[DFT (r2SCAN)] AlAu4Ti3 (100) surface in I4/mmm, 11.0 Å thick: net magnetization = 0.32 μ_B/atom
[DFT-PBEsol] Pt2Co (001) surface in I4_1/amd, 11.4 Å thick: net magnetization = 0.88 μ_B/atom
[hybrid DFT (HSE06)] Ni2CoRu (10-10) surface in R-3m, 4.4 Å thick: net magnetization = 1.41 μ_B/atom
[DFT (r2SCAN)] Hf2TaTiO8 in C222: net magnetization = 0.08 μ_B/atom
[DFT-PBEsol] RuCuAg2Co2 in C2/m: net magnetization = 0.79 μ_B/atom
[rev-vdW-DF2] MnIr2Al4 in R-3m: net magnetization = 0.45 μ_B/atom
[r2SCAN+rVV10] Ni2PdCo3 in P3m1: net magnetization = 1.23 μ_B/atom
[HISS] LiCrSe2 in P-3m1, (11-20) surface, 10.9 Å film: net magnetization = 0.75 μ_B/atom
[DFT-PBEsol] AlPtMnTi (110) surface in F-43m, 8.5 Å thick (remark: doubtful): net magnetization = 0.42 μ_B/atom
[DFT (r2SCAN)] MnGeTe3 in R-3, nanosheet, 1 monolayer: net magnetization = 0.80 μ_B/atom
[hybrid DFT (HSE06)] FeCoNi4 in Pmm2: net magnetization = 1.36 μ_B/atom
[hybrid DFT (HSE06)] Al5GaMn4 (010) surface in C2/m, 7.9 Å thick: net magnetization = 1.47 μ_B/atom